First-principles data

HSE06 predicts that AgNi3Cu2 (space group P-3m1, #164) has a density of states within about 0.4 eV of the Fermi level of 0.246 states/eV per atom, a spin polarisation near the Fermi level of 0.39 % and a largest spin moment on one atom of 0.943 μB.
r2SCAN predicts that Ti3Fe8Al (space group P3m1, #156) (remark: doubtful) has a density of states within about 0.4 eV of the Fermi level of 0.575 states/eV per atom, a spin polarisation near the Fermi level of -10.59 % and a largest spin moment on one atom of 2.445 μB.
HSE06 gives CuPbMg2O4 (space group Pmm2, #25) a largest spin moment on one atom of 0.696 μB.
r2SCAN predicts that GePb4C4Sn (space group I-4) has an elastic constant C44 of 70.56 GPa, a Poisson's ratio (Hill average) of 0.236, a longitudinal speed of sound in a polycrystal of 4.218 km/s, a transverse speed of sound in a polycrystal of 2.481 km/s and an elastic Debye temperature of 300.5 K.